Calculated properties

r2SCAN shifted to the HSE06 gap predicts that Nd(SO4)(OH) (neodymium hydroxysulfate) (P21/c, monoclinic) has a n at 589 nm along the indicatrix axis 21° from the crystallographic c axis of 1.73, a refractive index along the b axis at 589 nm of 1.75 and an index of refraction at 589 nm along a principal axis tilted 42° from a of 1.75. r2SCAN shifted to the HSE06 gap predicts that Cs2Zr(AsO4)2 (P-3, trigonal) has a refractive index at 589 nm (E ⊥ c) of 1.69 and an index of refraction for c-polarized light (589 nm) of 1.68. r2SCAN shifted to the HSE06 gap + SOC gives Bi2N2Se3 (P-1, triclinic) an index of refraction at 589 nm along a principal axis tilted 39° from a of 3.14, a refractive index at 589 nm in a direction 25° from the b axis of 3.26 and a n at 589 nm along the indicatrix axis 35° from the crystallographic c axis of 3.07. r2SCAN+rVV10 shifted to the HSE06 gap gives HgO2 (mercury peroxide) (C2/m, monoclinic) a n at 589 nm along the indicatrix axis 29° from the crystallographic c axis of 2.08, a refractive index along the b axis at 589 nm of 2.16 and an index of refraction at 589 nm along a principal axis tilted 54° from a of 2.66. r2SCAN+rVV10 shifted to the HSE06 gap predicts that RbAgTe (P63/mmc, hexagonal) has a refractive index at 589 nm (E ⊥ c) of 3.09 and an index of refraction for c-polarized light (589 nm) of 2.20. r2SCAN shifted to the HSE06 gap predicts that EuAsO2Br (P21/m, monoclinic) has a n(589 nm) nearly ⊥ bc of 2.04, a n at 589 nm along the indicatrix axis 6° from the crystallographic c axis of 2.18 and a refractive index along the b axis at 589 nm of 2.26. r2SCAN+rVV10 shifted to the HSE06 gap predicts that Sr6N2Te3 (R-3c, rhombohedral) has a refractive index at 589 nm (E ⊥ c) of 2.62 and an index of refraction for c-polarized light (589 nm) of 2.55. r2SCAN+rVV10 shifted to the HSE06 gap gives AgCN (silver cyanide) (R3m, rhombohedral) a refractive index at 589 nm (E ⊥ c) of 1.83 and an index of refraction for c-polarized light (589 nm) of 2.20. Measurements on it find a refractive index of 1.685 (at 589 nm, in the basal plane, 298 K) and a refractive index of 1.94 (at 589 nm, along c, 298 K). r2SCAN shifted to the HSE06 gap + SOC gives Rb3(B12H12)At (R-3m, rhombohedral) a refractive index at 589 nm (E ⊥ c) of 1.83 and an index of refraction for c-polarized light (589 nm) of 1.82. r2SCAN shifted to the HSE06 gap gives Ag3F4 (I-42d, tetragonal) a refractive index at 589 nm (E ⊥ c) of 3.45 and an index of refraction for c-polarized light (589 nm) of 1.33. r2SCAN+rVV10 shifted to the HSE06 gap predicts that Sr4As2O (P21/m) has a refractive index along the b axis at 589 nm of 3.04, a n at 589 nm along the indicatrix axis 5° from the crystallographic c axis of 3.06 and a n(589 nm) nearly ⊥ bc of 3.38. r2SCAN shifted to the HSE06 gap predicts that CsYSe3O8 (P-1, triclinic) has an index of refraction at 589 nm along a principal axis tilted 54° from a of 1.81, a n at 589 nm along the indicatrix axis 24° from the crystallographic c axis of 1.84 and a refractive index at 589 nm in a direction 28° from the b axis of 1.94. r2SCAN+rVV10 shifted to the HSE06 gap gives RaCdOSe (P63mc) a refractive index at 589 nm (E ⊥ c) of 2.46 and an index of refraction for c-polarized light (589 nm) of 2.22. r2SCAN shifted to the HSE06 gap gives CuNpO4 (P21/c) a n at 589 nm along the indicatrix axis 7° from the crystallographic c axis of 2.31, a refractive index along the b axis at 589 nm of 2.43 and a n(589 nm) nearly ⊥ bc of 2.58. r2SCAN shifted to the HSE06 gap predicts that K2Zn2O3 (P21/c) has a n at 589 nm along the indicatrix axis 48° from the crystallographic c axis of 1.85, a refractive index along the b axis at 589 nm of 1.88 and an index of refraction at 589 nm along a principal axis tilted 24° from a of 1.88. r2SCAN shifted to the HSE06 gap predicts that Rb2CdH4 (Pnma, orthorhombic) has an a-axis refractive index at 589 nm of 1.77, a refractive index along the b axis at 589 nm of 1.77 and an index of refraction for c-polarized light (589 nm) of 1.76.